Simulation summary

According to PBE0-1/3, Ti₂RuNiBi₂ in I-42d, no. 122 (-0.8% (001) biaxial strain) has a computed band gap E_g of 1.62 eV. At the DFT-HSE06 level, ordered GeS₀.₂Te₀.₈ in Imm2, no. 44 shows a computed E_g^dir of 0.726 eV. According to optB88-vdW, NaCl-type gallium telluride (pressure: 4 GPa) has a DOS near E_F (about ±0.2 eV) of 0.393 states/eV per atom and a ⟨v_F⟩ of 11.51 10⁵ m/s. According to DFT-HSE06, In₆AlP₅Sb₂ in R3m, no. 160 (-2.4% (0001) biaxial strain) has a computed band gap E_g of 0.00 eV.